Simulation summary

We ran r2SCAN meta-GGA on Zr3Ga (space group No. 139) and found that its unscreened Drude plasma energy is 3.85 eV, its minimum principal-axis bare plasma energy ħω_p,min is 2.63 eV, its energy of the lowest-lying plasmon is 16.27 eV, its solar absorptance at zero transmittance is 39 %, its daylight transmittance of a 10 nm film is 20 % and its hyperbolic spectral bandwidth Δ(ħω) is 0.00 eV.

When Pu2BrF4 (space group No. 166) is calculated with r2SCAN+U, the unscreened Drude plasma energy is 0.37 eV, the energy of the lowest-lying plasmon is 0.56 eV, the extent of the optically clear region above the plasmon energy is 2.41 eV, the solar absorptance at zero transmittance is 89 %, the daylight transmittance of a 10 nm film is 94 % and the average imaginary part of the interband relative permittivity (800–2500 nm) is 0.10.

We ran r2SCAN+rVV10 on La4CSe2S (space group No. 10) and found that its unscreened Drude plasma energy is 2.89 eV, its minimum principal-axis bare plasma energy ħω_p,min is 2.63 eV, its energy of the lowest-lying plasmon is 11.57 eV, its solar absorptance at zero transmittance is 64 %, its daylight transmittance of a 10 nm film is 71 % and its hyperbolic spectral bandwidth Δ(ħω) is 0.00 eV.

When Hf2TiPt9 (space group No. 123) is calculated with r2SCAN meta-GGA, the unscreened Drude plasma energy is 1.97 eV, the minimum principal-axis bare plasma energy ħω_p,min is 1.74 eV, the solar absorptance at zero transmittance is 43 %, the daylight transmittance of a 10 nm film is 11 %, the hyperbolic spectral bandwidth Δ(ħω) is 0.00 eV and the average imaginary part of the interband relative permittivity (800–2500 nm) is 20.

We ran r2SCAN meta-GGA on BaPd2As2 (space group No. 139) and found that its unscreened Drude plasma energy is 4.12 eV, its minimum principal-axis bare plasma energy ħω_p,min is 2.41 eV, its energy of the lowest-lying plasmon is 12.78 eV, its plasmonic figure of merit −ε′/ε″ at 633 nm is 0.03, its solar absorptance at zero transmittance is 47 % and its daylight transmittance of a 10 nm film is 42 %.

We ran r2SCAN meta-GGA on Sc2AsP (space group No. 123) and found that its unscreened Drude plasma energy is 2.45 eV, its minimum principal-axis bare plasma energy ħω_p,min is 2.39 eV, its energy of the lowest-lying plasmon is 0.64 eV, its extent of the optically clear region above the plasmon energy is 0.00 eV, its solar absorptance at zero transmittance is 58 % and its daylight transmittance of a 10 nm film is 32 %.

We ran r2SCAN meta-GGA on BaMgAgSn2 (space group No. 119) and found that its unscreened Drude plasma energy is 3.89 eV, its minimum principal-axis bare plasma energy ħω_p,min is 3.30 eV, its energy of the lowest-lying plasmon is 11.40 eV, its solar absorptance at zero transmittance is 52 %, its daylight transmittance of a 10 nm film is 29 % and its hyperbolic spectral bandwidth Δ(ħω) is 0.00 eV.

When Pd6AlBi (space group P4/mmm) is calculated with r2SCAN meta-GGA, the unscreened Drude plasma energy is 2.58 eV, the minimum principal-axis bare plasma energy ħω_p,min is 2.53 eV, the solar absorptance at zero transmittance is 37 %, the daylight transmittance of a 10 nm film is 13 %, the hyperbolic spectral bandwidth Δ(ħω) is 0.00 eV and the average imaginary part of the interband relative permittivity (800–2500 nm) is 44.